Simulation summary

r2SCAN gives Ge4SnSiN8 (R3m) (remark: doubtful: it includes the strain energy of another functional's geometry) an alloy formation enthalpy from the R3m parent compounds Ge2SiN4 and Ge2SnN4 of 52.02 meV per atom.